First-principles data

## OH-terminated amorphous SiO₂ (4.1 OH nm⁻²), reaction O-[C4H12NSi]* + HfCp(NMe2)3 → O-Hf(C5H5)(NMe2)2* + [C4H12NSi]NMe2 (HfCp(NMe2)3 = (cyclopentadienyl)tris(dimethylamido)hafnium) at a full inhibitor layer of bis(dimethylamino)dimethylsilane (bound by SiMe2(NMe2)2 + H* → SiC4H12N* + C2H7N; 2.1 per nm²), 1.45 nm² supercell, gas pressure 10 Pa
transition-state theory on HSE06-D3(BJ)//r2SCAN+rVV10 results
remark: not checked against measurements; an unconfirmed saddle; one patch of a glass that a learned potential made; the slab has a lower form; with estimated vibrations
log10 of the net rate per site in s⁻¹, ignoring competing reactions (150 °C): -28.3
log10 of the net rate per site in s⁻¹, ignoring competing reactions (250 °C): -23.9
log10 of the net rate per site in s⁻¹, ignoring competing reactions (350 °C): -20.9